- Th2AsON in P3m1: HSE06 magnetic moment 0.00 μB per atom
- CoFe$_2$Ge in Pmmn: r²SCAN calculated energy band gap 0.00 eV
- AlAu$_2$BO$_4$ in I$\bar{4}$, (101) surface plane: r²SCAN (remark: perhaps lowered by a distortion) surface energy 0.25 J/m²
- Al$_3$InSb$_4$ in P$\bar{4}$3m: r²SCAN atomic volume 30.8 A^3/atom
- Ir$_3$W$_2$B$_5$ in Imm2: r²SCAN incompressibility 324 GPa
- double perovskite WCaBa$_2$O$_6$ in Fm$\bar{3}$m: r²SCAN+U magnetic moment 0.00 μB per atom
- InHgY in P6$_3$mc: r²SCAN magnetic moment 0.00 μB per atom
- Na4CoO3 in Cc: r²SCAN+rVV10 incompressibility 53 GPa
- Ga$_3$RhY$_3$ in Cmcm: r²SCAN modulus of elasticity in shear 36 GPa, Young's modulus E 95 GPa
- Sn$_2$AgSe$_3$ in C2/m, (22$\bar{1}$) surface plane: r²SCAN+rVV10 surface energy 0.45 J/m²
- LiGe$_3$SbTe$_5$ in R3m: r²SCAN+rVV10 crystallographic density D$_x$ 5.98 g/cc, decomposition energy (negative if stable) 33 meV atom⁻¹, cohesive energy 3.13 eV per atom
- TaMgLaCaO$_6$ in Pc: r²SCAN modulus of elasticity in shear 84 GPa, Young's modulus E 213 GPa
- Mg$_2$BaLi$_2$Ge$_2$ in R$\bar{3}$m, (0001) surface plane: r²SCAN+rVV10 surface energy 0.85 J/m²
- In$_2$Sr$_6$O in Fm$\bar{3}$m: r²SCAN+rVV10 incompressibility 30 GPa
- PtSc$_2$ in Pnma, (201) surface plane: r²SCAN work function Φ 3.08 eV
- ZrSi$_2$O$_6$ in C2/c, (31$\bar{1}$) surface plane: r²SCAN surface energy 1.28 J/m²
- Ru$_2$TaMg in Fm$\bar{3}$m: r²SCAN atomic volume 15.0 A^3/atom
- Ti$_2$Li$_2$Sb$_2$O in I4/mmm: r²SCAN site magnetic moment (max.) 0.52 Bohr magnetons, spontaneous magnetization 0.00 T, absolute value of the spin polarization at E$_F$ 0.00 %, E(lowest non-FM order) − E(FM) -30 meV per magnetic atom
- Mg2Te3O8 in C2/c: r²SCAN r2SCAN-calculated ε$_{inf}$ 3.69
- Hf$_8$C$_7$ in Fm$\bar{3}$m: r²SCAN formation enthalpy -1.03 eV per atom
- BaZn2O3 in Immm: HSE06 magnetic moment 0.00 μB per atom
- Ti$_5$CaBa$_4$O$_{15}$ in P4/mmm: r²SCAN+U crystallographic density D$_x$ 5.67 g/cc, decomposition energy (negative if stable) 20 meV atom⁻¹
- Rb$_4$SiS$_4$ in P4$_2$/nmc: r²SCAN+rVV10 formation enthalpy -1.36 eV per atom
- UGdTe$_6$ in Amm2: r²SCAN+rVV10 (remark: the magnetic order is undecided) site magnetic moment (max.) 7.07 Bohr magnetons, spontaneous magnetization 0.13 T, absolute value of the spin polarization at E$_F$ 39 %, E(lowest non-FM order) − E(FM) -2 meV per magnetic atom